Calculated properties

* ordered In<sub>0.5</sub>Al<sub>0.5</sub>N (space group P3m1, No. 156), (11-20) surface, slab thickness = 6.7 Å: revPBE+D3(BJ) electron affinity 4.17 eV
* tetragonal zircon bismuth vanadium tetraoxide (space group I4<sub>1</sub>/amd, No. 141), (110) surface, slab thickness = 5.2 Å: HSE06 electron affinity 4.05 eV
* MgSnAs<sub>2</sub> (space group R3m, No. 160), (11-20) surface, slab thickness = 6.4 Å: r²SCAN electron affinity 5.05 eV
* CaMg<sub>2</sub>Bi<sub>2</sub> (space group P-3m1, No. 164), (0001) surface, slab thickness = 7.6 Å: PW91 electron affinity 2.97 eV